Calculated properties

We ran PET-OMAD-S+D3(BJ) (machine-learned potential) on SnTiI$_{8}$ (P2) and found that its mean atomic volume is 34.1 Å3/atom.